Computed values

[PET-MAD-S 1.6 (machine-learned potential)] AlAs₃In₄Sb₂ (space group Cm, #8): shear modulus (VRH average) = 25.37 GPa, modulus of elasticity (Hill average) = 65.39 GPa, Hill-averaged Poisson ratio = 0.289, calculated Vickers hardness (empirical relation) = 3.831 GPa, polycrystalline longitudinal sound velocity = 3.995 km/s, S-wave velocity of the polycrystalline material = 2.178 km/s
[PET-OMat-S (machine-learned potential)] Fe6Co6NiPd (space group Amm2): shear modulus (VRH average) = 55.59 GPa, modulus of elasticity (Hill average) = 150.8 GPa, highest Gamma-point phonon wavenumber of the calculated cell = 298.6 cm⁻¹, formation energy referenced to the I4mm phases of Fe₃Co₃Pd and Fe₃Co₃Ni = 11.91 meV atom⁻¹, Hill-averaged Poisson ratio = 0.356, polycrystalline longitudinal sound velocity = 5.367 km/s
[MACE-MPA-0 (machine-learned potential)] MoNTi (space group I4₁md, #109): shear modulus (VRH average) = 93.04 GPa, modulus of elasticity (Hill average) = 246.6 GPa, elastic stiffness c11 = 483.8 GPa, elastic stiffness c12 = 164.3 GPa, elastic stiffness c13 = 189.5 GPa, elastic stiffness c33 = 224.1 GPa
[PET-OMat-S (machine-learned potential)] CsHgInCl6 (space group P312): shear modulus (VRH average) = 4.10 GPa, modulus of elasticity (Hill average) = 11.18 GPa, elastic stiffness c11 = 25.70 GPa, elastic stiffness c12 = 16.00 GPa, elastic stiffness c13 = 8.86 GPa, elastic stiffness c33 = 13.53 GPa
[PET-OMat-S (machine-learned potential)] Al₄CoIrNi₂ (space group I4mm, #107): shear modulus (VRH average) = 67.71 GPa, modulus of elasticity (Hill average) = 179.9 GPa, elastic stiffness c11 = 289.2 GPa, elastic stiffness c12 = 69.79 GPa, elastic stiffness c13 = 162.5 GPa, elastic stiffness c33 = 203.0 GPa
[PET-OMat-S (machine-learned potential)] B₂Mn₃ (space group P4/mbm, #127): shear modulus (VRH average) = 156.5 GPa, modulus of elasticity (Hill average) = 381.5 GPa, elastic stiffness c11 = 412.7 GPa, elastic stiffness c12 = 107.8 GPa, elastic stiffness c13 = 160.7 GPa, elastic stiffness c33 = 355.2 GPa
[PET-OMat-S (machine-learned potential)] AlGaNi₈V₂ (space group P1̄, #2): shear modulus (VRH average) = 68.52 GPa, modulus of elasticity (Hill average) = 182.7 GPa, highest Gamma-point phonon wavenumber of the calculated cell = 376.1 cm⁻¹, formation energy referenced to the C2/m phases of VNi₄Al and VNi₄Ga = -1.232 meV atom⁻¹, Hill-averaged Poisson ratio = 0.334, polycrystalline longitudinal sound velocity = 5.853 km/s
[SevenNet-l3i5 (machine-learned potential)] Hf6CN (space group P312): shear modulus (VRH average) = 42.74 GPa, modulus of elasticity (Hill average) = 114.1 GPa, formation energy referenced to the P6322 phases of Hf₃N and Hf₃C = 13.13 meV atom⁻¹, Hill-averaged Poisson ratio = 0.334, polycrystalline longitudinal sound velocity = 3.641 km/s, S-wave velocity of the polycrystalline material = 1.816 km/s
[SevenNet-l3i5 (machine-learned potential)] BrCsF (space group I4/mmm, #139): shear modulus (VRH average) = 5.71 GPa, modulus of elasticity (Hill average) = 14.95 GPa, elastic stiffness c11 = 18.54 GPa, elastic stiffness c12 = 7.36 GPa, elastic stiffness c13 = 9.26 GPa, elastic stiffness c33 = 34.66 GPa
[WC] AsCd₄P₂Rb (space group R3̄m, #166): shear modulus (VRH average) = 23.81 GPa, modulus of elasticity (Hill average) = 61.52 GPa, elastic stiffness c11 = 95.77 GPa, elastic stiffness c12 = 46.10 GPa, elastic stiffness c13 = 27.64 GPa
[EAM (force field)] Al₅CuNi₂ (space group R3m, #160) (remark: doubtful: it relaxed to a cell whose proportions differ from the given one's by over 8%): shear modulus (VRH average) = 32.43 GPa, modulus of elasticity (Hill average) = 86.03 GPa, elastic stiffness c11 = 132.9 GPa, elastic stiffness c12 = 63.17 GPa, elastic stiffness c13 = 55.53 GPa, elastic stiffness c33 = 128.9 GPa
[PET-OMat-S (machine-learned potential)] CNbTi₂ (space group C2/m, #12): shear modulus (VRH average) = 42.89 GPa, modulus of elasticity (Hill average) = 116.8 GPa, Hill-averaged Poisson ratio = 0.361, polycrystalline longitudinal sound velocity = 5.847 km/s, S-wave velocity of the polycrystalline material = 2.726 km/s, Debye temperature from elastic wave velocities = 375.3 K
[MACE-MPA-0 (machine-learned potential)] GaRu₈Si₃V₄ (space group Pmmm, #47): shear modulus (VRH average) = 115.1 GPa, modulus of elasticity (Hill average) = 302.1 GPa, highest Gamma-point phonon wavenumber of the calculated cell = 345.2 cm⁻¹, formation energy referenced to the P42/mmc phases of VRu₂Ga and VRu₂Si = 1.970 meV atom⁻¹, Hill-averaged Poisson ratio = 0.313, polycrystalline longitudinal sound velocity = 6.783 km/s
[PET-OMAD-S (machine-learned potential)] BiSbZnZr₆ (space group P6̄, #174): shear modulus (VRH average) = 49.40 GPa, modulus of elasticity (Hill average) = 127.2 GPa, highest Gamma-point phonon wavenumber of the calculated cell = 247.6 cm⁻¹, formation energy referenced to the P6̄2m phases of Zr₆ZnSb₂ and Zr₆ZnBi₂ = -1.438 meV atom⁻¹, Hill-averaged Poisson ratio = 0.288, polycrystalline longitudinal sound velocity = 4.543 km/s
[PET-MAD-S 1.6 (machine-learned potential)] AgIn₈ (space group I4/mmm, #139): shear modulus (VRH average) = 2.31 GPa, modulus of elasticity (Hill average) = 6.82 GPa, elastic stiffness c11 = 48.70 GPa, elastic stiffness c12 = 46.21 GPa, elastic stiffness c13 = 40.68 GPa, elastic stiffness c33 = 53.14 GPa
[MACE-MPA-0 (machine-learned potential)] Be₅MnTe₆ (space group Cm, #8): shear modulus (VRH average) = 31.66 GPa, modulus of elasticity (Hill average) = 80.65 GPa, highest Gamma-point phonon wavenumber of the calculated cell = 501.8 cm⁻¹, formation energy referenced to the F4̄3m phases of BeTe and MnTe = 34.18 meV atom⁻¹, Hill-averaged Poisson ratio = 0.274, polycrystalline longitudinal sound velocity = 4.547 km/s
[MEAM (force field)] Co₂CrFe (space group C2/m, #12): shear modulus (VRH average) = 62.84 GPa, modulus of elasticity (Hill average) = 171.0 GPa, highest Gamma-point phonon wavenumber of the calculated cell = 295.6 cm⁻¹, formation energy referenced to the Pmma phases of CrCo and FeCo = -6.535 meV atom⁻¹, Hill-averaged Poisson ratio = 0.360, polycrystalline longitudinal sound velocity = 5.909 km/s
[PBEsol] Al₂GaLaO₆ (space group P1̄, #2): shear modulus (VRH average) = 64.75 GPa, modulus of elasticity (Hill average) = 167.6 GPa, highest Gamma-point phonon wavenumber of the calculated cell = 810.0 cm⁻¹, Hill-averaged Poisson ratio = 0.294, polycrystalline longitudinal sound velocity = 6.747 km/s, S-wave velocity of the polycrystalline material = 3.643 km/s
[PET-OMAD-S (machine-learned potential)] GePt₄Y (space group Pmma, #51): shear modulus (VRH average) = 49.09 GPa, modulus of elasticity (Hill average) = 134.9 GPa, Hill-averaged Poisson ratio = 0.374, polycrystalline longitudinal sound velocity = 3.978 km/s, S-wave velocity of the polycrystalline material = 1.787 km/s, Debye temperature from elastic wave velocities = 233.6 K
[r2SCAN] Gd₇I₁₂Ru (space group R3̄, #148) (remark: doubtful: the cell isn't fully relaxed): shear modulus (VRH average) = 9.38 GPa, modulus of elasticity (Hill average) = 23.99 GPa, elastic stiffness c11 = 34.10 GPa, elastic stiffness c12 = 11.71 GPa
[EAM (force field)] Ag5Cu4 (space group R3): shear modulus (VRH average) = 33.66 GPa, modulus of elasticity (Hill average) = 92.03 GPa, elastic stiffness c11 = 172.2 GPa, elastic stiffness c12 = 90.92 GPa, elastic stiffness c13 = 81.00 GPa, elastic stiffness c33 = 188.4 GPa
[EAM (force field)] FeZr₃ (space group P4/mmm, #123): shear modulus (VRH average) = 37.47 GPa, modulus of elasticity (Hill average) = 101.3 GPa, elastic stiffness c11 = 151.2 GPa, elastic stiffness c12 = 87.11 GPa, elastic stiffness c13 = 107.0 GPa, elastic stiffness c33 = 123.5 GPa
[PET-OMat-S (machine-learned potential)] Cu₅Pd₆V (space group Cmmm, #65): shear modulus (VRH average) = 54.00 GPa, modulus of elasticity (Hill average) = 145.3 GPa, Hill-averaged Poisson ratio = 0.345, polycrystalline longitudinal sound velocity = 4.747 km/s, S-wave velocity of the polycrystalline material = 2.307 km/s, Debye temperature from elastic wave velocities = 322.2 K
[PET-OMAD-S+D3(BJ) (machine-learned potential)] Al₂Ga₂S₂SeTe (space group Cm, #8): shear modulus (VRH average) = 20.03 GPa, modulus of elasticity (Hill average) = 49.84 GPa, highest Gamma-point phonon wavenumber of the calculated cell = 408.6 cm⁻¹, Hill-averaged Poisson ratio = 0.244